compound & space group & method & result \\
\hline
TlBe2NpCl8 & R-3 & r²SCAN+rVV10 & c-axis hole effective mass 35 m_e \\
Mn7(HPO4)4(PO4)2 & #2 & r²SCAN+U & per-atom electron population of the occupied Mn(3d) states 5.2; occupied Mn 3d band centre relative to the VBM -2.44 eV; per-atom electron population of the occupied H(1s) states 0.4; occupied H 1s band centre relative to the VBM -9.26 eV; per-atom electron population of the occupied P(3p) states 1.1; occupied P 3p band centre relative to the VBM -6.68 eV \\
Cs3In2Cl9 & #167 & r²SCAN+rVV10 & per-atom electron population of the occupied Cs(5p) states 6.0; occupied Cs 5p band centre relative to the VBM -5.70 eV; per-atom electron population of the occupied In(5s) states 0.8; occupied In 5s band centre relative to the VBM -5.67 eV; per-atom electron population of the occupied In(5p) states 1.4; per-atom electron population of the occupied Cl(3p) states 5.5 \\
lanthanum sulphate (La2(SO4)3) & #167 & r²SCAN & electric field gradient Vzz at La 2.83 ×10²¹ V/m²; La quadrupolar asymmetry parameter ηQ 0.00; magnitude of CQ(La) 14.1 MHz; highest-frequency La NQR line 3.02 MHz; electric field gradient Vzz at S 0.32 ×10²¹ V/m²; S quadrupolar asymmetry parameter ηQ 0.06 \\
SrIn8Bi6 & R-3 & r²SCAN+rVV10 & volume 33 Å³ per atom \\
Cs2RbBiF6 & #225 & HSE06 & calculated energy gap 6.1 eV \\
Sc2Pd8Te & #123 & r²SCAN & per-atom electron population of the occupied Sc(3d) states 1.7; mean energy of the filled scandium 3d states measured from the Fermi level -2.78 eV; per-atom electron population of the occupied Pd(4d) states 9.3; mean energy of the filled palladium 4d states measured from the Fermi level -3.05 eV; per-atom electron population of the occupied Te(5s) states 1.7; mean energy of the filled tellurium 5s states measured from the Fermi level -12.87 eV \\
V3GaN & Cmcm & r²SCAN & modulus of elasticity in shear 95.3 GPa; Young's modulus 238 GPa; Poisson coefficient 0.25; density 6.64 g/cm^3; B 154 GPa; elastic anisotropy index Aᵁ 0.79 \\
copper thiogallate (CuGaS2) & #31 & r²SCAN & elastic stiffness constant C11 129 GPa; elastic stiffness constant C12 36.8 GPa; elastic stiffness constant C13 65.6 GPa; elastic stiffness constant C22 137 GPa; elastic stiffness constant C23 62.3 GPa; elastic stiffness constant C33 107 GPa \\
Na2Mn3PuS6 & #12 & r²SCAN & effective mass of holes in the [101] direction 0.95 m_e; m*h,b 7.2 m_e; mh* at 2° from [10−1] 7.3 m_e \\
Ba2ScRhO6 & #225 & r²SCAN & unscreened Drude plasma energy 1.72 eV; ħω of the lowest plasmon 0.82 eV; width of the transparency window above the plasmon 0.29 eV; solar energy absorption of an opaque layer 78 %; daylight transmittance of a 10 nm film 81 %; mean ε2 over 800–2500 nm (interband only, no Drude term) 1.6 \\
La4CuAl3O12 & #229 & r²SCAN & site-averaged Cu spin moment (incl. induced contributions) 2 μ_B \\